Simulation summary

We ran r2SCAN with HSE06 band edges on N on O's site in CaGe4O9 (C2) (site 2a at 0 0.23 0) and found that its unpaired electrons (charge +3) is 0.00, its unpaired electrons (charge +1) is 0.00, its unpaired electrons (charge 0) is 1 and its unpaired electrons (charge -1) is 0.00.